Within rev-vdW-DF2, HCOOH adsorbed on Mo(321) precovered with 1.2 PhEt per nm² (1.67 nm² cell, PhEt: ethylbenzene) is found to have a net Bader charge on the adsorbate of -0.85 e, a work function change on adsorption of 0.09 eV and a highest harmonic wavenumber of the adsorbate of 3380 cm-1.
C on O's site next to Y on Zr's site in HfZrO4 [Pc] (an ordered alloy, in its lowest form at each charge) was studied in DD-r2SCAN (remark: not checked against measurements), where its relaxation volume (charge +2, Fermi level at the valence band top) equals 12.0 Å³ and its relaxation volume (charge +2, Fermi level at the conduction band bottom) equals 16.3 Å³.
The platinum interstitial (Pt_i) in 4H-SiC [P63mc, no. 186] (4H polytype, charge -1, spin 1/2, about C1 symmetry, nucleus: Si with 4 C at 1.79 to 1.90 Å, 2.75 Å from the atom with the most spin) was studied in DD-PBE0 on HSE06 geometries (remark: the isotropic part lacks core polarization), where its isotropic ²⁹Si hyperfine coupling a equals -42.1 MHz and its axial ²⁹Si hyperfine coupling b (A∥ = a + 2b) equals -0.74 MHz.
Within r2SCAN ΔSCF, an O atom (neighbours Ga at 1.84 Å (which has 4 O), Ga at 1.92 Å (3 O), Zn at 1.98 Å (5 O); 2.86 Å from the defect) at an O vacancy holding one H (charge -1; as H on metal; the missing O was bonded to 1 Ga and 2 Zn; nearest metals Ga at 1.6 Å, Zn at 1.7 Å, Zn at 2.3 Å, Zn at 3.1 Å and Zn at 3.2 Å) in In-Ga-Zn oxide (amorphous, 1:1:4 metal atomic ratio) (remark: not checked against measurements; a learned potential made the glass; metals trap two of the electrons, and in HSE06 such forms are almost never as stable as charge +1; without the cell's charged background, about 0.2 eV higher per unit of positive charge) is found to have a core-level O 1s binding-energy shift (relative to its element's mean in the defect-free film) of -0.04 eV.
Within r2SCAN on r2SCAN+rVV10 geometries, a Ru atom (in HO2Ru; bonded to H and 2 O, and to C of the surface) of reacted RuO4 (split into HORu (with H from the slab, on C) and 3 × O (on Si)) on CH3/Si(111) (1 ML, atop) (coverage 0.87 per nm²) (remark: other products may be lower; less sure, as electrons probably drifted into a level that the hole pulls down) is found to have a Bader charge of Ru (with the core hole, counting its charge) of 0.74 e and an adsorbate's gain of Bader electrons with the core hole (which overstates the charge transfer) of 0.73.
Within HSE06, the O interstitial near the interface between HfO2/SiO2 and Si0.75Ge0.25(001) strained to Si (0.0 Å into the Si0.75Ge0.25 from interface 1, the upper (001) face of Si0.75Ge0.25 against SiO2, bonded to 2 Si at charge 0, bonded to 2 Si at charge -2) (remark: one site in one model; its rebonding leaves an atom further out short of a bond; this method missed its lab check) is found to have an isotropic Ge-73 hyperfine coupling of the atom with the most spin (charge state -1) of -147.7 MHz.
Within r2SCAN+rVV10, the reaction Co(NMe2)2* → Co vacancy + Co(NMe2)2(g) at a top Co atom (originally bonded to 5 Cl) on CoCl2(10-14) (1.49 nm² cell) (remark: not checked against measurements) is found to have a desorption energy of the etch product of 3.42 eV.
A Cl atom (bonded to 3 W of the surface; one of 2 alike) of the adsorbed product of the step TiCl3* → TiCl2* + Cl* (earlier: TiCl4 dissociates at its bond to Cl) on bare (110)-oriented tungsten surface (coverage 0.88 per nm²) was studied in r2SCAN on r2SCAN+rVV10 geometries (remark: the product may have lower forms), where its Bader charge of Cl (ground state) equals -0.63 e, its Bader charge of Cl (with the core hole, counting its charge) equals -0.12 e and its adsorbate's gain of Bader electrons with the core hole (which overstates the charge transfer) equals 0.54.